{"compound": "NaLiVO2", "space_group": "Pm", "method": "rSCAN", "remark": "doubtful: it includes the strain energy of another functional's geometry", "formation energy [eV/atom]": -2.00}